Calculated properties

[ωB97X-D3(BJ)] gaseous Zn(NHMe), name: (methylamido)zinc: zero-point energy = 1.436 eV, lowest harmonic wavenumber = 122 cm-1, highest harmonic wavenumber = 3575 cm-1
[ωB97X-D3(BJ)] gaseous SnCl2(NMe2)2, name: dichlorobis(dimethylamido)tin: zero-point energy = 4.558 eV